Computed values

Cu3AgPb2Te6 [P1]; HSE (remark: doubtful: it includes the strain energy of another functional's geometry); energy of mixing ΔE_mix (reference states: Cu2PbTe3 and Ag2PbTe3, both in space group Imm2) 1.799 meV/atom